- tetragonal Na₂BaAs₂ (No. 139): r2SCAN calculated band gap 0.00 eV